{"compound": "hafnon (HfSiO₄)", "system": "Al_Si-Ti_Hf, charge +1, spin 1, about C1 symmetry, nucleus: O with 1 Al at 1.76 Å, 1 Ti at 1.95 Å and 1 Hf at 2.81 Å, 2.89 Å from the atom with the most spin", "method": "hybrid DFT (HSE06)", "¹⁷O Fermi contact term [MHz]": -31.3, "¹⁷O dipolar hyperfine coupling T (A∥ = a_iso + 2T) [MHz]": -48.5, "¹⁷O quadrupole coupling constant [MHz]": -10.5, "η_EFG": 0.63, "∫(ρ↑ − ρ↓) dV over the atom's Voronoi cell [electrons]": 0.644, "l = 0 projected spin population in the atom's PAW sphere [electrons]": 0.012}
{"compound": "rutile (TiO₂)", "system": "Cr_Ti defect, charge +1, spin 1/2, about C1 symmetry, nucleus: O with 1 Cr at 1.84 Å and 2 Ti at 2.01 to 2.06 Å, 1.84 Å from the atom with the most spin", "method": "hybrid DFT (HSE06)", "¹⁷O Fermi contact term [MHz]": 4.44, "¹⁷O dipolar hyperfine coupling T (A∥ = a_iso + 2T) [MHz]": -9.13, "¹⁷O quadrupole coupling constant [MHz]": -3.30, "η_EFG": 0.21, "∫(ρ↑ − ρ↓) dV over the atom's Voronoi cell [electrons]": -0.009, "l = 0 projected spin population in the atom's PAW sphere [electrons]": -0.001}